First-principles data

Na on Zn's site next to Na on Zn's site in wurtzite ZnO in P63mc (in its lowest form at each charge) was studied in HSEsol (remark: the pair may not be bound; not checked against measurements), where its relaxation volume in charge state -2 with the Fermi level at the valence band maximum equals 9.9 Å³, its V_rel (q = -2, E_F = CBM) equals 5.2 Å³, its change in formation energy per unit tensile biaxial strain in the (001) plane for charge state -2 with the Fermi level at the valence band maximum equals -119 meV/%, its strain derivative of the defect formation energy for uniaxial stress along [100] (tensile strain positive), charge state -2, E_F at the VBM, minimum over defect orientations equals -34 meV/% and its formation energy change per unit tensile strain under [100] uniaxial stress, highest value over orientations, q = -2, E_F at the valence band maximum equals -32 meV/%. Within DFT (PBEsol), the band of the O-H stretch of weakly hydrogen-bonded OH bonded to Si (the lower in wavenumber of 2 such; 2 modes per cell) at the reacting site before the step O-H* + SiMe3(OEt) → O-SiMe2(OEt)* + CH4 on SiO2(101) (α-cristobalite, 4.9 single silanols/nm²) (supercell cross-section 1.6 nm²) (remark: not checked against measurements; rough, from few k-points) is found to have a per-cell infrared absorption intensity summed over x and y in the surface plane of 1100 km/mol. Within HSE06 hybrid DFT, a nearest-neighbor Sc_{Hf}–Ta_{Hf} pair in ordered Hf0.5Zr0.5O2 in Pc, #7 (polar orthorhombic phase, Hf and Zr in alternate (001) planes, charge -1, spin 1/2, about C1 symmetry, nucleus: Hf with 7 O at 2.04 to 2.27 Å, 3.79 Å from the atom with the most spin) is found to have a Voronoi atomic spin population ρ of 0.005 electrons and a d-projected spin magnetization within the atom's PAW sphere of 0.004 electrons. Within r2SCAN+rVV10, S diffusion along the coincidence interface of Cu(111) with two sheets of graphene (12:13 surface unit cell match, twist angle 16.1°, graphene strain -1.5% and -1.5%) (remark: the same calculation in r2SCAN missed its lab check; an idealized interface) is found to have an activation energy for migration of the S–vacancy pair on Cu sites along [-101] of 0.51 eV, an activation energy for migration of the S–vacancy pair on Cu sites along [1-21] of 0.51 eV, a migration energy of the S interstitial or interstitialcy along [-101] of 0.16 eV and a migration energy of the S interstitial or interstitialcy along [1-21] of 0.16 eV. The band of the Si-O stretch of O bonded to three La and Si (mixed with the rock of CH3 bonded to Si; skeletal bend at La bonded to six O; the lower in wavenumber of 2 such; one mode per cell) at the reacting site after the step SiMe3(NMe2) → SiMe3* + NMe2* on bare hexagonal La2O3(0001) (1.2 nm² cell) was studied in r2SCAN+rVV10 (remark: the product may have lower forms), where its average length of the bonds undergoing the stretching vibration equals 1.652 angstrom, its longitudinal interatomic force constant (Cartesian IFC) of the bond equals 22.8 eV/Å² and its contribution of the assigned motion to the band equals 39 %. Within rev-vdW-DF2, Si2H6* → SiH3SiH2* + H* on Ru/Si-terminated CsCl-type RuSi(110) with 13.4 O/nm² preadsorbed (cell cross-section 0.97 nm^2) (remark: the layer has a lower arrangement that the search missed; the saddle has no imaginary mode on a rigid slab; the surface itself rearranges; may include a further rebuilding of the surface; DFT didn't follow the whole path) is found to have a length of the breaking Si-H bond in the transition state of 2.01 angstrom, a net Bader charge on the adsorbate in the activated complex of 0.28 e and a zero-point energy correction to the forward activation energy of -0.01 eV. the gas-phase ligand exchange Sc(MeCp)3 + Al(CH3)3 → Sc(MeCp)2(CH3) + Al(MeCp)(CH3)2 was studied in transition-state theory with Eckart tunneling on PBE0-D3(BJ)//ωB97X-D3(BJ) (remark: not checked against measurements; overstated, as the saddle lies below the reactants), where its log10 rate constant (cm3 molecule-1 s-1, 100 °C, high-P limit) equals -16.7, its log10 rate constant (cm3 molecule-1 s-1, 200 °C, high-P limit) equals -16.4, its log10 rate constant (cm3 molecule-1 s-1, 300 °C, high-P limit) equals -16.2 and its log10 rate constant (cm3 molecule-1 s-1, 400 °C, high-P limit) equals -16.0. Within LAK on r2SCAN geometries, a Ga atom (bonded to 4 O; 3.48 Å from the defect) at interstitial H (charge +1; as a hydroxyl; nearest metals Ga at 2.3 Å, Ga at 2.5 Å, Ga at 2.5 Å, Ga at 2.7 Å and Zn at 2.8 Å) in non-crystalline Ga-Zn oxide of metal composition Ga:Zn = 2:1 (remark: such values missed their lab check; a learned potential made the glass; includes a lasting rearrangement of the glass) is found to have a quadrupole interaction constant C_Q of the ⁷¹Ga nucleus of -11.1 MHz. a ferroelectric o-phase (Pca21) ZrO2 (001) layer between two grounded Ti-terminated TiN (111) contacts (8 cation planes thick, rock-salt TiN strained to fit the film, abrupt single-domain model, polarization counted from cubic fluorite, with 1/2 O removed for each outermost cation at its top interface, polarized toward the top interface) was studied in r2SCAN+rVV10 (remark: the same calculation in HSE06 missed its lab check; a band edge is near the Fermi level in r2SCAN+rVV10, so carriers may spill into the film; electrons in the film probably pin an interface's barrier), where its φ_Bn at the interface where P points from the electrode into the film equals 0.87 eV, its electron barrier height for polarization directed toward the interface equals 0.23 eV, its hole barrier Φ_h at the interface with negative bound polarization charge equals 3.56 eV and its Schottky barrier for holes Φ_Bp (P toward the contact) equals 4.20 eV. Within r2SCAN meta-GGA, In migration by the vacancy mechanism in TiTaN2 in I41/amd (an ordered alloy, on N's site, paired with a vacancy of N) is found to have a net Bader charge of the In atom in the transition state of -0.57 e, an In magnetic moment at the saddle point of 0 μ_B, a V_rel (saddle point) of 22.5 Å³, a nearest indium-nitrogen distance at the transition state of 2.23 angstrom, a nearest indium-titanium distance at the transition state of 2.41 angstrom and a nearest indium-tantalum distance at the transition state of 2.49 angstrom. Within RPBE, CoSi2(111)/bcc Ta(110) coincidence interface with Si-terminated CoSi2, C on a Si site (one solute atom per 1.22 nm², with Ta strained 0.5% and -1.5% to fit a 5:8 surface-cell match at 24.7° rotation) (remark: the same calculation in r2SCAN missed its lab check; an idealized interface, with no sites tried inside the Ta; the conductor would break within itself first) is found to have a change in Griffith work of interfacial separation per solute atom (Rice-Wang, negative if embrittling), solute on the tantalum fracture surface of -1.16 eV. Within rev-vdW-DF2, HI/Ru(0001) precovered with dmbd at a density of 1.3 nm⁻² (1.59 nm² cell, dmbd: 2,3-dimethylbutadiene) is found to have a net QTAIM charge on the adsorbate of -0.02 e, a ΔΦ (after minus before adsorption) of -0.14 eV and a highest adsorbate normal-mode frequency (harmonic approximation) of 1361 cm-1. Within HSE06 on r2SCAN geometries, a Ga atom (neighbours O at 1.90, 1.91, 1.92, 1.98, 2.18 and 2.28 Å; nearest metal In at 2.93 Å; 2.86 Å from the defect) at interstitial H (charge +1; as a hydroxyl; nearest metals Ga at 2.4 Å, Ga at 2.5 Å, In at 2.7 Å, Ga at 2.9 Å and Ga at 3.0 Å) in amorphous In-Ga-Zn oxide (In:Ga:Zn = 2:3:1) (remark: such values missed their lab check; a learned potential made the glass; the sign means little, as η is near 1) is found to have a quadrupole interaction constant C_Q of the ⁷¹Ga nucleus of 19.8 MHz and a quadrupolar asymmetry parameter η_Q of 0.98. orthorhombic Si2Zr in Cmcm, #63 (C49 phase, c < a < b setting) was studied in r2SCAN meta-GGA, where its net Bader charge of Zr on the site with 10 Si nearest neighbors equals 1.40 e, its net Bader atomic charge of Si, site with 4 Si plus 4 Zr nearest neighbors equals -0.55 e and its net Bader atomic charge of Si, site with 2 Si plus 6 Zr nearest neighbors equals -0.85 e. Cd diffusion by exchange with a vacancy in cubic Rh in Fm-3m, #225 (Rh-site substitutional–vacancy pair, vacancy also on the Rh site) was studied in r2SCAN meta-GGA, where its net Bader charge of the Cd atom in the transition state equals 0.46 e, its Cd magnetic moment at the saddle point equals 0 μ_B, its V_rel (saddle point) equals 2.9 Å³ and its nearest cadmium-rhodium distance at the transition state equals 2.68 angstrom. A nearest-neighbor W_{Hf}–Va_{O} pair in m-HfO2 (3-fold Hf-coordinated O site, mean distance 2.08 Å, total magnetic moment 2 μB for q = -2 and 1 μB for q = -3) was studied in HISS (remark: the spin is unsure; such barriers missed their lab check, and real ones can be far lower), where its classical electron trapping barrier from configuration-coordinate potential energy curves, defect charge -2 before capture equals 0.00 eV and its E_b (Marcus), electron capture, q = -2 equals 0.00 eV.